Calculated properties

Calculations on BiAuS₂ [#152] with r²SCAN yield a r2SCAN electronic dielectric constant of 10.97.
With r²SCAN, we obtain for Si₃AsH₆ [#147] a r2SCAN electronic dielectric constant of 2.55.
With r²SCAN, we obtain for NaAcOTe [#129] a r2SCAN electronic dielectric constant of 5.14.
With r²SCAN, we obtain for Y₆O₆(CN₂)₂Se [#164] a r2SCAN electronic dielectric constant of 4.18.